Computed values

[DFT (r2SCAN)] NaLi₃WO₅ (space group P1̄, triclinic): heat of formation = -2.32 eV/atom
[DFT (r2SCAN)] TiGe₂Si₉N₁₆ (space group Pm, monoclinic): heat of formation = -1.09 eV/atom
[DFT (r2SCAN)] ZrIr₃B₄ (space group P6₃/m, hexagonal): heat of formation = -0.57 eV/atom
[DFT (r2SCAN)] La₁₂CuIr₅O₃₆ (space group P1̄, triclinic): heat of formation = -2.41 eV/atom
[DFT (r2SCAN)] ScTi₃Ni₁₂ (space group P6̄m2, hexagonal): heat of formation = -0.45 eV/atom
[r²SCAN+D4] rhombohedral Sb2Se3 (space group R-3m): heat of formation = -0.27 eV/atom [experimental value: Sb2Se3 (orthorhombic, Pnma): formation enthalpy -127 kJ/mol]
[r²SCAN+U] Ca₃FeScSi₃O₁₂ (space group Ia3̄, cubic): heat of formation = -3.26 eV/atom
[DFT (r2SCAN)] Rh₅AgSn₂ (space group P4/mmm, tetragonal): heat of formation = -0.21 eV/atom
[hybrid DFT (HSE06)] BiAs3O6 (space group P-1): heat of formation = -1.17 eV/atom
[r²SCAN+rVV10] InSbSe₃ (space group Pnma, orthorhombic): heat of formation = -0.49 eV/atom
[r²SCAN+rVV10] V2PTe2 (space group R-3m): heat of formation = -0.60 eV/atom
[r²SCAN+rVV10] Ac₂C₂N (space group C2/m, monoclinic): heat of formation = -0.64 eV/atom
[hybrid DFT (HSE06)] Bi₈In₃IrTa₃SbO₂₈ (space group P1, triclinic): heat of formation = -1.66 eV/atom
[DFT (r2SCAN)] BaIrSb₂ (space group Cmcm, orthorhombic): heat of formation = -0.79 eV/atom
[r²SCAN+rVV10] Be₃TeSe₂ (space group P6₁, hexagonal): heat of formation = -0.74 eV/atom
[hybrid DFT (HSE06)] high-temperature BaSiO₃: heat of formation = -3.09 eV/atom [experimental value: formation enthalpy -1623.6 kJ/mol (298 K)]